CaRuO2Se (P4/mmm, No. 123), at the lattice parameters of CaRuO2S
functional: PBE
mean density of states in a window of roughly ±0.2 eV centred on EF: 0.544 states/eV per atom

IrPt3Ge2Si2 (Pm, No. 6)
functional: LDA (VWN)
mean density of states in a window of roughly ±0.2 eV centred on EF: 0.286 states/eV per atom

Fe2Co5Cu3 (P3m1, No. 156)
functional: PBEsol
mean density of states in a window of roughly ±0.2 eV centred on EF: 0.933 states/eV per atom
degree of spin polarisation around EF: -34.99 %
max. atomic spin moment ms: 2.198 Bohr magnetons

Au2SrSnO4 (P-3m1, No. 164)
functional: BLYP
remark: doubtful
mean density of states in a window of roughly ±0.2 eV centred on EF: 0.685 states/eV per atom

Tl2OsBr6 (Fm-3m, No. 225), at the lattice parameters of K2OsBr6
functional: r²SCAN
mean density of states in a window of roughly ±0.2 eV centred on EF: 0.549 states/eV per atom
degree of spin polarisation around EF: -100 %
max. atomic spin moment ms: 1.220 Bohr magnetons

SrAgMnAs2 (I-4m2), on the lattice of SrCuMnAs2
functional: PBEsol
mean density of states in a window of roughly ±0.2 eV centred on EF: 0.335 states/eV per atom
degree of spin polarisation around EF: 23.72 %
max. atomic spin moment ms: 3.432 Bohr magnetons

TiNbO4 (P-4m2, No. 115), at a pressure of 6 GPa
functional: optB88-vdW
mean density of states in a window of roughly ±0.2 eV centred on EF: 0.717 states/eV per atom
degree of spin polarisation around EF: 84.04 %
max. atomic spin moment ms: 0.473 Bohr magnetons

NbAs (P-6m2, No. 187)
functional: r²SCAN
mean density of states in a window of roughly ±0.2 eV centred on EF: 0.185 states/eV per atom
GH: 104.1 GPa
Young's modulus E in the Hill approximation: 258.9 GPa
single-crystal elastic constant C11: 238.5 GPa
single-crystal elastic constant C12: 97.94 GPa
single-crystal elastic constant C13: 133.7 GPa

PbSrFeBiO6 (F-43m, No. 216), at a pressure of 9 GPa
functional: PBEsol
remark: not the ground state
mean density of states in a window of roughly ±0.2 eV centred on EF: 0.343 states/eV per atom
degree of spin polarisation around EF: -80.74 %
max. atomic spin moment ms: 2.306 Bohr magnetons

AgPd2AuSn2 (P3m1, No. 156)
functional: PBE
mean density of states in a window of roughly ±0.2 eV centred on EF: 0.328 states/eV per atom

RuAl (P4/mmm, No. 123), at the lattice parameters of RuNi
functional: PBEsol
mean density of states in a window of roughly ±0.2 eV centred on EF: 0.933 states/eV per atom
avg. Fermi velocity vF: 5.365 10⁵ m/s

ZrSnS2Se2 (Cm, No. 8), (100) in-plane biaxial strain of +1.2%
functional: LDA
remark: doubtful
mean density of states in a window of roughly ±0.2 eV centred on EF: 0.220 states/eV per atom

1T-CoTe2
functional: rev-vdW-DF2
mean density of states in a window of roughly ±0.2 eV centred on EF: 0.496 states/eV per atom
avg. Fermi velocity vF: 5.777 10⁵ m/s

Sn2SbBr (Amm2), at 1.5 GPa
functional: rVV10
mean density of states in a window of roughly ±0.2 eV centred on EF: 0.321 states/eV per atom
avg. Fermi velocity vF: 5.585 10⁵ m/s

GeSiCSn (Pmn21), -1.5% uniaxial strain along [100]
functional: PBEsol
mean density of states in a window of roughly ±0.2 eV centred on EF: 0.291 states/eV per atom
uniaxial tensile stress (negative in compression): -3.304 GPa

La2IrCuSb4 (P-4m2, No. 115)
functional: SCAN
mean density of states in a window of roughly ±0.2 eV centred on EF: 0.611 states/eV per atom

CaPd5 (P6/mmm, No. 191), at the lattice parameters of SrPd5
functional: PBEsol
mean density of states in a window of roughly ±0.2 eV centred on EF: 0.866 states/eV per atom

Ti3NbSi2Ge2 (Pmmm, No. 47)
functional: TPSS
mean density of states in a window of roughly ±0.2 eV centred on EF: 0.592 states/eV per atom

HfNbO4 (P-4m2, No. 115), -1% axial strain in the [001] direction
functional: PBEsol
mean density of states in a window of roughly ±0.2 eV centred on EF: 0.648 states/eV per atom
E_strain: 1.306 meV per atom
uniaxial tensile stress (negative in compression): -3.472 GPa

Fe2Co5 (I4/mmm, No. 139), (001) in-plane biaxial strain of -1%
functional: r²SCAN
mean density of states in a window of roughly ±0.2 eV centred on EF: 0.778 states/eV per atom
degree of spin polarisation around EF: -65.19 %
max. atomic spin moment ms: 2.853 Bohr magnetons

SiC (Cm, No. 8), -0.8% axial strain in the [010] direction
functional: GFN1-xTB (tight binding)
remark: doubtful: it relaxed to a cell whose proportions differ from the given one's by over 8%
mean density of states in a window of roughly ±0.2 eV centred on EF: 0.325 states/eV per atom
E_strain: 0.293 meV per atom
uniaxial tensile stress (negative in compression): -1.064 GPa

PdSi (Pmmn), at 8 GPa
functional: PW91
mean density of states in a window of roughly ±0.2 eV centred on EF: 0.245 states/eV per atom
avg. Fermi velocity vF: 7.274 10⁵ m/s

MnZnO2 (P3m1, No. 156)
functional: PBE+U
remark: not the ground state
mean density of states in a window of roughly ±0.2 eV centred on EF: 0.044 states/eV per atom
degree of spin polarisation around EF: 70.31 %
max. atomic spin moment ms: 4.479 Bohr magnetons

BaMg2Pb2 (P4/nmm, No. 129)
functional: PBE
remark: doubtful
mean density of states in a window of roughly ±0.2 eV centred on EF: 0.234 states/eV per atom

AuAgPb2 (Fm-3m, No. 225)
functional: PBEsol
mean density of states in a window of roughly ±0.2 eV centred on EF: 0.396 states/eV per atom
avg. Fermi velocity vF: 9.039 10⁵ m/s
GH: 8.46 GPa
Young's modulus E in the Hill approximation: 24.36 GPa
single-crystal elastic constant C11: 73.25 GPa
single-crystal elastic constant C12: 66.02 GPa

CuInSn2O6 (Amm2, No. 38)
functional: LDA
mean density of states in a window of roughly ±0.2 eV centred on EF: 0.306 states/eV per atom
degree of spin polarisation around EF: -86.01 %
max. atomic spin moment ms: 0.154 Bohr magnetons

PbSrRu2O6 (Fm-3m, No. 225)
functional: BLYP
mean density of states in a window of roughly ±0.2 eV centred on EF: 0.469 states/eV per atom
degree of spin polarisation around EF: 8.93 %
max. atomic spin moment ms: 1.117 Bohr magnetons

IrRhCo2 (Cm)
functional: TPSS
mean density of states in a window of roughly ±0.2 eV centred on EF: 1.417 states/eV per atom
avg. Fermi velocity vF: 3.006 10⁵ m/s
degree of spin polarisation around EF: -4.39 %
max. atomic spin moment ms: 1.353 Bohr magnetons

Fe3Co3Mg2C2 (P4mm), -0.5% uniaxial strain along [110]
functional: PBEsol
mean density of states in a window of roughly ±0.2 eV centred on EF: 0.719 states/eV per atom
degree of spin polarisation around EF: -67.89 %
max. atomic spin moment ms: 1.413 Bohr magnetons
E_strain: 0.220 meV per atom
uniaxial tensile stress (negative in compression): -1.404 GPa

niccolite (NiAs)
functional: PBEsol
mean density of states in a window of roughly ±0.2 eV centred on EF: 0.549 states/eV per atom
avg. Fermi velocity vF: 5.812 10⁵ m/s
direction-averaged ωp: 6.572 eV
free-carrier plasma energy in the ab plane: 6.538 eV
intraband plasma frequency ωp (E ∥ c): 6.638 eV
direction-averaged ρλ: 8.030 10⁻¹⁶ Ω m²

Hf2TiCN2 (I4mm, No. 107), +1% (001) biaxial strain, out-of-plane dimension fixed
functional: PBEsol
mean density of states in a window of roughly ±0.2 eV centred on EF: 0.328 states/eV per atom
E_strain: 4.621 meV per atom
average in-plane stress (tensile positive): 6.636 GPa

Ti2CN (R-3m, No. 166)
functional: r²SCAN
mean density of states in a window of roughly ±0.2 eV centred on EF: 0.308 states/eV per atom
avg. Fermi velocity vF: 6.380 10⁵ m/s